Calculated properties

rock-salt niobium(IV) carbide in Fm-3m, cubic was studied in OFR2, where its electronic density of states near the Fermi level (within about 0.4 eV) equals 0.375 states/eV per atom. Within r2SCAN+D3(BJ), a neutral tellurium vacancy defect (Vac_Te) in ordered Hf0.75Ti0.25Se1.5Te0.5 in P2/m, monoclinic (24-atom cell) is found to have an electronic density of states near the Fermi level (within about 0.4 eV) of 0.357 states/eV per atom. Within r²SCAN, a neutral Ir-on-Sn antisite (site 2 of 3) in Sr2Ir3AgSn4 in P-4m2 (30-atom cell) is found to have an electronic density of states near the Fermi level (within about 0.4 eV) of 0.625 states/eV per atom. A gallium-on-germanium substitution (Ga_Ge) (next to 5 Ge, 1 Ta and 4 Ti) in Ti2TaGe6 in C222, orthorhombic (1 in 24) was studied in GGA-PBEsol, where its electronic density of states near the Fermi level (within about 0.4 eV) equals 0.374 states/eV per atom.